At the LDA level, CrF6 (R-3) (+0.75% biaxial strain in the (11-20) plane) shows an energy relative to the unstrained cell of 0.214 meV/atom and a mean in-plane stress, positive in tension of 0.419 GPa.

According to r2SCAN, ScIn3C3 (P63/mmc) (using the ScGa3C3 cell parameters) has a hole mass (harmonic mean over directions) of 0.281 m_e.

At the r2SCAN level, Cu2HgTiSeTe3 (Cm) shows a mean distance from the Ti site to its 4 nearest neighbours of 2.584 Å.

According to optB88-vdW, Y3CuSe6 (P-1) (+1% uniaxial strain along [001]) has a density of states within about 0.2 eV of the Fermi level of 0.262 states/eV per atom.

According to r2SCAN, Mn2Fe5Pd3 (P2/m) (remark: doubtful: it includes the strain energy of another functional's geometry) has a formation energy of 0.09 eV per atom.

According to rVV10, C22H32S4 (P-1) has a mean electron effective mass of 2.61 electron masses.

According to LDA, IrAgCoCu (P3m1) has a net magnetic moment of 0.44 μB per atom.

At the PBEsol level, TlCuF3 (Pm-3m) shows a net magnetic moment of 0.04 μB per atom.